DFT results

| crystal | space group | theory | result | measured |
|---|---|---|---|---|
| Ti5Sn2H8 | P4/mmm | PBEsol | logarithmic mean energy of the phonons that couple 14.0 meV; London penetration depth without defects 100 nm; coherence length without defects 253 nm; product of λ and the phonons' mean square energy 656 meV² | - |
| Ti$_5$Al$_8$B$_{26}$ | No. 191 | r²SCAN | formation energy -0.45 eV/atom | - |
| TaSbO$_5$ | No. 9 | r²SCAN | density 7.71 g/cm³; energy above competing phases -17 meV/atom; cohesive energy 5.76 eV/atom | - |
| tetragonal scheelite BiVO$_4$ | No. 88 | r²SCAN+D4 | bulk modulus 142 GPa | BiVO4 (C2/c): bulk modulus = 150 GPa |